Calculated properties

Task: estimate the PET-OMAD-S (machine-learned potential) result for CaSn2Se3 (space group P-3m1) (remark: without LO-TO splitting).
Answer: top zone-centre optical mode 208 cm-1

Task: estimate the PBEsol result for Au1 Ni5 (space group #123).
Answer: incompressibility 214 GPa